hybrid DFT (HSE06) run on ordered CdS0.5Se0.5 (space group No. 141), neutral Cd interstitial (Cd_i), 32-atom simulation cell finished: calculated largest spacing between adjacent energy levels near the Fermi level = 0.643 eV, calculated highest occupied to lowest unoccupied eigenvalue gap = 0.000 eV
hybrid DFT (HSE06) run on ZrBrCl, Se substituting for Cl in a sheet, 12.5% Se (remark: doubtful) finished: electron affinity (EA) = 3.95 eV